Calculated properties

crystal; space group; case; method; remark; result; experimental value
chalcopyrite SnCdAs2; I-42d, No. 122; -; r2SCAN; -; "lattice constant a 6.146 Å; unit-cell edge length c 12.03 Å; crystal density 5.569 g/cm³; average nearest-neighbor distance 2.634 Å; shortest interatomic distance d_min 2.626 Å"; a = 6.092 Å (chalcopyrite, X-ray diffraction), density = 5.72 g/cm³ (chalcopyrite)
hafnium zirconium niobium sulfide (HfZrNbS6); P3m1, No. 156; -; PBE+D3(BJ); -; electronic density of states near the Fermi level (within about 0.4 eV) 0.269 states/eV per atom; -
c-Si(001) surface; -; 5.5-Å-thick slab passivated with hydrogen; PBE; -; IP 5.40 eV; -
α-AlCaF5; -; Pb incorporated on the Al sublattice, site fraction 1/4; MACE-MPA-0 (machine-learned potential); -; substitution energy E_sub 6.76 eV; -
L12 MnPt3; Pm-3m; (111) surface, 20.1 Å film; PBEsol; -; γ_surf 2.01 J/m^2; -
Li5Al4 intermetallic; P-3m1, No. 164; (11-20)-oriented surface, 8.9 Å thick; PBE; -; E_vac − EF 3.94 eV; -
scandium gallium oxide (ScGaO3); R-3, No. 148; -; SCAN; doubtful: it includes the strain energy of another functional's geometry; alloy formation enthalpy from the R-3 parent compounds Sc2O3 and Ga2O3 31.28 meV per atom; -
nickel indium bismuth antimonide (Ni6In2BiSb); Pmm2, No. 25; -; PET-OMat-S (machine-learned potential); -; "arithmetic mean of the Voigt and Reuss shear moduli 43.50 GPa; VRH Young's modulus 116.1 GPa; Poisson's ratio (Hill) 0.335"; -
BaSr4 intermetallic; R-3m, No. 166; (0001)-oriented surface, 17.2 Å thick; r2SCAN; -; "average nearest-neighbor distance 4.255 Å; separation of the film's two opposite outermost atomic planes 14.08 Å; shortest interatomic distance d_min 4.231 Å"; -
yttrium scandium nitride (YSc2N3); P-3m1, No. 164; O incorporated on the N sublattice (next to 3 Sc and 3 Y), site fraction 1/12; PBEsol; -; substitution energy E_sub -3.26 eV; -
Ta3VO10; P-4; neutral Ta vacancy (6-fold site), 28-atom cell; PBEsol; -; "average outward displacement of the defect's nearest neighbors 0.380 Å; maximum host-atom displacement 1.018 Å"; -
ilmenite-type ZnGeO3(11-20) surface; R-3, No. 148; 10.0 Å thick; vdW-DF; doubtful: the cells may differ in a second way, such as a distortion that only some of them made, so their differences needn't come from the stated change; IP 7.25 eV; -
zinc blende GaP; -; -; WC; -; calculated band-gap energy 1.47 eV; band gap = 2.24 eV (300 K)
rutile RhO2; -; -; PBEsol; -; "lattice constant a 4.465 Å; unit-cell edge length c 3.079 Å"; a = 4.489, c = 3.09 Å (rutile)
titanium ruthenium oxide (TiRu3O8); R-3, No. 148; neutral O vacancy (next to 3 Ru), 24-atom cell, chemical potentials of the pure elements; PBEsol; -; defect formation energy 3.85 eV; -
lithium manganese arsenide (LiMnAs); P4/nmm, No. 129; Cu incorporated on the Li sublattice, site fraction 1/8; RPBE; -; "electronic density of states near the Fermi level (within about 0.4 eV) 0.195 states/eV per atom; total spin moment per cell 0.000 Bohr magnetons; maximum local spin moment 3.538 Bohr magnetons"; -